We ran r2SCAN on SiO2 (P3121) (α-quartz structure, in shear on (0001) along [-12-10], other stresses relaxed) (remark: the indices depend on the axes' setting, which may be turned 180° about c from the usual one; past the first instability in r2SCAN) and found that its Si-O bond length (most elongated bond of this type) under a shear strain of 14% is 1.632 angstrom and its Si-O bond length (most elongated bond of this type) under a shear strain of 14.4% is 1.632 angstrom.
We ran B3LYP-D4/C-PCM on the second transition state in the aqueous cleavage of the Si-C bond of SiF3-CH2SiH3 (a cluster model of SiC or SiCO) by HF2⁻ (3 further explicit waters, etchant at 1 mol/L, associative path; at this point: Si-F forms and H transfer) and found that its length of the Si–C bond to the leaving group is 1.886 angstrom, its imaginary-mode frequency νi (magnitude) is 202 cm⁻¹, its forming Si–F bond distance is 2.240 angstrom and its entering group–reaction centre–leaving group angle is 180 degrees.
We ran HSE06 on r2SCAN geometries on an O atom (bonded to 1 In, 1 Ga and 1 Zn at 1.84 to 2.08 Å) in amorphous mixed oxide of indium, gallium and zinc in the atomic proportions 1:1:2 (pristine structure from quench run 4) (remark: such values missed their lab check; a learned potential made the glass) and found that its nuclear quadrupole coupling constant C_Q of ¹⁷O is 4.18 MHz.
When the bimolecular gas-phase exchange SnCl2 + Al(CH3)3 → Sn(CH3)Cl + Al(CH3)2Cl is calculated with ωB97X-D3(BJ), the Sn-C bond length in the first product (bond formed by the reaction) is 2.16 angstrom, the Mayer bond order (MBO) of the newly formed Sn–C bond in the first product is 1.05, the first product's Hirshfeld charge on tin is 0.42 e, the Al-Cl distance (new bond, second product) is 2.11 angstrom, the Al-Cl Mayer BO (bond formed, product 2) is 1.14 and the Hirshfeld charge on Al in the second product is 0.58 e.
When the gas-phase reaction AsH2(tBu) + H2O → AsH(tBu)(OH) + H2 is calculated with transition-state theory on ωB97M(2)//PBE0-D3(BJ) (remark: not checked against measurements; the barrier from the reactants' complex may be much higher), the log10 of the effective first-order rate constant in s⁻¹ for 100 Pa of coreactant at 200 °C is -23.7, the log10 of the effective first-order rate constant in s⁻¹ for 100 Pa of coreactant at 300 °C is -19.2 and the log10 of the effective first-order rate constant in s⁻¹ for 100 Pa of coreactant at 400 °C is -16.0.
We ran rev-vdW-DF2 on CH2NH2* decomposition to CH2* + NH2* on an Si-terminated MnP-type RhSi(011) slab with axes labelled so that b < a < c (remark: this method missed its lab check) and found that its activation energy from the adsorbed reactant is 0.85 eV.
We ran r2SCAN on Sn on Al's site in wurtzite AlN (P63mc) (charge -1) (remark: such values missed their lab check) and found that its initial-state EB(defective) − EB(pristine) for N 1s, averaged over 3 atoms 2.2 Å from the defect center is -0.54 eV, its N 1s EB(defective) − EB(pristine) in the initial-state picture for an atom 2.7 Å from the defect centre is -1.77 eV, its N 1s EB(defective) − EB(pristine) in the initial-state picture for an atom 3.2 Å from the defect centre is -0.25 eV and its initial-state EB(defective) − EB(pristine) for N 1s, averaged over 3 atoms 4.8 Å from the defect center is -0.92 eV.
We ran optB88-vdW//rev-vdW-DF2 on the decomposition of surface-bound SiH2Cl to surface-bound SiH2 and chlorine adatom on Mo(111) (remark: the same calculation in rev-vdW-DF2 missed its lab check; no saddle was found on the path) and found that its energy barrier of the proposed pathway from the adsorbed reactant is 0.00 eV.
We ran optB88-vdW//rev-vdW-DF2 on Al(CH3)Cl(a) → AlCl(a) + CH3(a) at the Al-terminated RuAl(100) surface (remark: this method puts whole depositions too far uphill) and found that its reaction energy with each species adsorbed separately is 0.32 eV.
When the reaction Zr(CH3)* → Zr* + CH3* on Si-terminated ZrSi2(021) (axes c < a < b) is calculated with RPBE//rev-vdW-DF2 (remark: an earlier saddle may be higher), the activation energy from the adsorbed reactant is 0.25 eV.
When the reaction Si-O + HCl → Si-Cl + H-O of one molecule with one Si-O bond in Si22C22O33H66 model of organosilicate glass (SiCOH) with a methyl-to-silicon ratio of 1 (at a typical Si–O–Si linkage of 145°, breaking bond 1.63 Å, target Si bonded to 3 O and 1 C, leaving O to 2 Si) is calculated with rev-vdW-DF2 on r2SCAN+rVV10 geometries (remark: the same calculation in r2SCAN+rVV10 missed its lab check on reaction energies; the glass is a bond-switching model), the overall reaction energy from the free gas molecule and guest-free glass to the product (negative if downhill) is 0.10 eV.
We ran rev-vdW-DF2 on a 5-layer stack of WSe2 in AbA BcB CaC AbA BcB stacking (sites lettered from the bottom, anions in capitals) (remark: not checked against measurements) and found that its Δz between the facing atomic planes of layers 1 and 2 (bottom layer = 1) is 3.185 angstrom, its Δz between the facing atomic planes of layers 2 and 3 (bottom layer = 1) is 3.185 angstrom, its Δz between the facing atomic planes of layers 3 and 4 (bottom layer = 1) is 3.185 angstrom and its Δz between the facing atomic planes of layers 4 and 5 (bottom layer = 1) is 3.185 angstrom.
When the reaction HfCl2(OH)2(g) + e⁻ → HfCl2(OH)⁻(g) + OH(g) is calculated with B2GP-PLYP-D3(BJ)//ωB97X-D3(BJ) (remark: not checked against measurements), the thermochemical threshold at 0 K is 4.70 eV.
We ran r2SCAN on HSE06 geometries on the vacancy-oxygen pair (v_Si–O_C) in 4H-SiC (P6_3mc) (4H polytype, charge 0, spin 1, on the hexagonal site of C and the quasi-cubic site of Si, about Cs symmetry, nucleus: Si with 4 C at 1.82 to 1.90 Å, 1.82 Å from the atom with the most spin, mean of 2 alike, the higher in isotropic coupling's size of 2 such) (remark: the isotropic part lacks core polarization) and found that its A_iso(²⁹Si) is 14.1 MHz and its silicon-29 dipolar hyperfine coupling constant (A∥ − A_iso)/2 is 0.11 MHz.
We ran RPBE//rev-vdW-DF2 on Ti adatoms on the Al-terminated (110) surface of γ-TiAl (slab area 1.37 × 10⁻¹⁴ cm² per cell) (remark: not checked against measurements) and found that its E_form per adsorbate (mean, 0.7 nm⁻², μ_Ti = bulk Ti) is 0.46 eV, its E_form per adsorbate (mean, 17.5 nm⁻², μ_Ti = bulk Ti) is 0.08 eV and its E_form per adsorbate (mean, 19.0 nm⁻², μ_Ti = bulk Ti) is 0.11 eV.
When tin-site zirconium (Zr_Sn) in rutile SnO2 (P4_2/mnm) (neutral point defects, number density 1·10²⁰ cm⁻³) is calculated with r2SCAN + T-matrix and Boltzmann transport (remark: this method missed its lab check), the avg. phonon-defect scattering rate (ΔIFC only, f = 1.5 THz) is 0.25 ns⁻¹, the avg. phonon-defect scattering rate (ΔIFC only, f = 2 THz) is 2.3 ns⁻¹, the avg. phonon-defect scattering rate (ΔIFC only, f = 3 THz) is 36 ns⁻¹, the avg. phonon-defect scattering rate (ΔIFC only, f = 4 THz) is 24 ns⁻¹, the avg. phonon-defect scattering rate (ΔIFC only, f = 6 THz) is 11 ns⁻¹ and the avg. phonon-defect scattering rate (ΔIFC only, f = 8 THz) is 21 ns⁻¹.
We ran rev-vdW-DF2 on CH3CC* + O* -> CH2CC* + OH* on Ru (0001) (remark: this method missed its lab check) and found that its activation energy relative to the separately adsorbed reactants is 1.51 eV.
We ran r2SCAN+rVV10 with PBEsol's Born charges and ε∞ on RP-phase Sr3Zr2O7 ((001) film at 0% biaxial strain, space group Cmc21, the ideal Ruddlesden-Popper cell's axes a ≤ b, single domain at 0 K and fixed strain) (remark: not checked against measurements) and found that its average static dielectric constant is 26.7, its static εr perpendicular to the film surface is 18.2, its static relative permittivity along the a axis is 30.9, its static permittivity εb is 30.9 and its static permittivity parallel to the c axis is 18.2.
We ran HSE06 on a Si dangling bond (backed by three Si, a model of the Pb1 centre) with P in place of the Si near the interface of interface between Si4O5N2 and Si(001) (1.1 Å from interface 2 on the Si side) (remark: one site in one model) and found that its net magnetic moment (spin only) in charge state 0 is 0.00 μ_B, its shortest bond length of the P atom, to Si, charge state 0 is 2.241 angstrom and its intrinsic atomic orbital charge, P atom, q = 0 is -0.28 e.
When the 11 O atoms (those within 4 Å of the defect) at an O vacancy (charge +2; the missing O was bonded to 3 Ga; nearest metals Ga at 1.7 Å, Ga at 1.9 Å, Zn at 3.1 Å, Zn at 3.3 Å and Ga at 3.4 Å) in amorphous mixed oxide of indium, gallium and zinc in the atomic proportions 1:3:2 is calculated with r2SCAN (remark: not checked against measurements; a learned potential made the glass; includes a lasting rearrangement of the glass; without the cell's charged background, about 0.2 eV higher per unit of positive charge), the initial-state ⟨EB(defect) − EB(no defect)⟩ for the O 1s level of the same atoms is -0.01 eV.
We ran r2SCAN on substitutional Si on the Sc site at the Al3Sc(111)/Ti(0001) coincidence interface (one solute per 0.87 nm² of interface, lattice-matched at 1:4 surface cells with a 0° twist, mismatch strain of -1.6% and -1.6% taken up by Ti) (remark: not checked against measurements; an idealized interface, with no sites tried inside the Ti) and found that its segregation energy at the most stable site, relative to a substitutional site in bulk Al3Sc (negative = favorable segregation) is -2.00 eV.
When a vacancy of Ga next to interstitial H in β-Ga2O3 (C2/m) (charge -2, on the Ga site with 4 O at 1.84 to 1.87 Å, the Ga site with 4 O at 1.84 to 1.87 Å and the Ga site with 4 O at 1.84 to 1.87 Å) is calculated with r2SCAN (remark: such values missed their lab check), the initial-state EB(defective) − EB(pristine) for O 1s, averaged over 2 atoms 1.5 Å from the defect center is -0.47 eV, the O 1s EB(defective) − EB(pristine) in the initial-state picture for an atom 1.7 Å from the defect centre is -1.22 eV, the O 1s EB(defective) − EB(pristine) in the initial-state picture for an atom 2.5 Å from the defect centre is -1.14 eV, the O 1s binding energy shift from the defect-free crystal in the initial-state approximation, for one atom 2.6 Å from the defect centre (lower value of 2 site types at this distance) is -1.16 eV, the initial-state O 1s core-level binding energy shift relative to the pristine crystal, averaged over 2 atoms at 2.6 Å from the defect center (higher value of 2 inequivalent site types at that distance) is -0.84 eV and the O 1s EB(defective) − EB(pristine) in the initial-state picture for an atom 3.2 Å from the defect centre is -1.30 eV.
We ran harmonic transition-state theory on optB88-vdW//rev-vdW-DF2 on Mo(HI)(NH)I2* → Mo(NH)I2* + HI* on the Mo/N-terminated β-Mo2N(001) surface (remark: the same calculation in rev-vdW-DF2 missed its lab check on barriers; the program warned about an electronic state; the path may not begin at the reactant's pose; only an estimate, as no saddle converged) and found that its log10 of the backward rate constant in site⁻¹ s⁻¹ at 300 °C and unit coverages is 8.9.
When the gas-phase dissociative electron attachment e⁻ + Si2H5Cl → SiH2Cl + SiH3⁻ (parent molecule: chlorodisilane) is calculated with ωB97M-V//ωB97X-D3(BJ) (remark: not checked against measurements), the thermochemical threshold at 0 K is 1.83 eV.